Crystal & Symmetry & Case & Functional & Remark & Ionization potential [eV] \\
\hline
Zr2MnIn2S6 & C2/m & (010) surface, 16.3 Å thick film & HSE06 & not the ground state & 5.30 \\
MgTe2 (magnesium ditelluride) & Pnnm & (010) surface, 7.0 Å thick film & PBEsol & - & 4.86 \\
RbGeF2Cl & P21/m & (010) surface, 9.0 Å thick film & optB88-vdW & - & 5.99 \\
YBO2Se & Cmc21 & (100) surface, 5.6 Å thick film & TASK & - & 5.29 \\
Sc2YN3 & P4/nmm & (100) surface, 8.2 Å thick film & MS-PBEl & - & 2.59 \\
BeGeN2 & I-42d & (110) surface, 7.4 Å film & OFR2 & - & 5.76 \\
Hg3S2Se & Cmc21 & (010) surface, 7.3 Å film & PBEsol & - & 5.48 \\
AsP & R-3m & sheet, 2 layers & vdW-DF3-opt2 & - & 5.88 \\